DFT results

AgAlSSe in Cc, monoclinic | PBEsol+D3(BJ) | harmonic mean of the directional hole effective masses: 0.498 m_0
ordered SrTi0.5Hf0.5O3 in I4/m, tetragonal | revPBE (remark: doubtful) | harmonic mean of the directional hole effective masses: 1.987 m_0
indium aluminum phosphide (In4Al3P7) in R3m, rhombohedral | DFT (PBE) | harmonic mean of the directional hole effective masses: 0.234 m_0
ordered InSe0.75S0.25 in P3m1, trigonal | DFT (LDA) (remark: doubtful: the gap is so narrow that the bands may be inverted) | harmonic mean of the directional hole effective masses: 0.086 m_0
Cd4S6Si in Cc, monoclinic, [010], [100] shear strain component = +5.4% | DFT (PBE) | harmonic mean of the directional hole effective masses: 0.823 m_0
GaB3N4 in Imm2, at 3 GPa | DFT (LDA) (remark: doubtful) | harmonic mean of the directional hole effective masses: 0.774 m_0
ordered Ga0.125Al0.875P in Pm, monoclinic, +1% [010] uniaxial strain | optB88-vdW | harmonic mean of the directional hole effective masses: 0.435 m_0
Sn3GeO8 in C2/m, +4.5% biaxial strain in the (010) plane | DFT (PBEsol) | harmonic mean of the directional hole effective masses: 1.523 m_0 | total energy per atom referenced to zero strain: 36.79 meV atom⁻¹ | mean in-plane normal stress in the tension-positive convention: 10.68 GPa